Task: estimate the HSE06, with the vacuum from r²SCAN+rVV10 result for CdAs2(100) [I4122] (against: TiO2).
Answer: HSE06-calculated ionization energy (IE) 5.51 eV and E_vac − EC (HSE06) 4.58 eV

Task: estimate the r²SCAN result for Sc4Ti3WN8 [R-3m].
Answer: shear elastic modulus 184 GPa and elastic modulus (E) 449 GPa

Q: What does r²SCAN give for KGdHfO4 [P-421m]?
A: The surface energy of the most stable facet and termination is 0.30 J/m2.

Q: What does r²SCAN0 give for Ba31ScO31N [P4mm]?
A: The density is 6.01 g/cm3 and the energy relative to competing phases is 37 meV/atom.

Task: estimate the HSE result for Mg2ZnO3 [Cmcm].
Answer: heat of formation -2.34 eV/atom

Task: estimate the r²SCAN result for Hf2TaC3 [C2/m].
Answer: atomic volume 12.0 Å³/atom

Task: estimate the r²SCAN result for ordered In0.5GaAl0.5O3 [P21/m].
Answer: density 5.64 g/cm3, energy relative to competing phases 29 meV/atom and cohesive energy Ec 5.18 eV/atom

Task: estimate the r²SCAN result for La2ZrV2N6 [I4/mmm].
Answer: density 6.64 g/cm3, energy relative to competing phases 70 meV/atom, cohesive energy Ec 6.19 eV/atom and N(EF) 0.36 per eV per atom

Q: What does r²SCAN+rVV10 give for BiScTe3 [R3m]?
A: The density is 6.53 g/cm3, the energy relative to competing phases is 24 meV/atom and the cohesive energy Ec is 3.66 eV/atom.

Q: What does HSE give for SrMgSbCl [R-3m] (remark: or more)?
A: The largest principal hole effective mass (HSE06) is 50 m_e.

Q: What does HSE give for Rb2Os2O9 [C2/m]?
A: The calculated direct band gap is 2.56 eV.

Task: estimate the the study of a defect in DD-RSH-CAM (with r²SCAN's lattice and size correction) result for a V_P center in ordered GaAs0.25P0.75 [P-43m].
Answer: DD-RSH-CAM acceptor transition level of the defect relative to the valence band maximum 0.90 eV, depth of the deepest anion vacancy level from the nearest band edge (DD-RSH-CAM) 0.90 eV and donor level below the CBM (DD-RSH-CAM) 1.07 eV

Task: estimate the r²SCAN+rVV10 result for In2Se3 [Cm] (no spin).
Answer: heat of formation -0.64 eV/atom
Experiment gives In2Se3 (SOL-A) a formation enthalpy of -78 kcal/mol (298 K).

Task: estimate the HSE result for kusachiite (Bi2CuO4).
Answer: calculated energy band gap 3.09 eV
Experiment gives it a band gap of 1.8 eV (p-type).

Q: What does r²SCAN give for Ti3W2SbAs9 [C2/m]?
A: The total magnetic moment per atom is 0.00 μB/atom.

Task: estimate the r²SCAN+rVV10 result for tetragonal Tb2Ge2O7.
Answer: density 6.63 g/cm3 and energy relative to competing phases 24 meV/atom